{"formula": "low-density a-InGaZnO4 (ρ = 5.53 g/cm³)", "case": "O atom (bonded to 2 In and 1 Zn; 3.00 Å from the defect) at an O vacancy holding two H (charge 0; as two H on metals; the missing O was bonded to 2 In and 1 Zn; nearest metals In at 2.0 Å, Zn at 2.1 Å, In at 2.1 Å, Zn at 3.6 Å and Zn at 3.6 Å)", "xc": "DFT-r2SCAN", "remark": "such values missed their lab check; a learned potential made the glass", "¹⁷O quadrupolar coupling constant C_Q [MHz]": 4.16, "EFG tensor asymmetry": 0.81}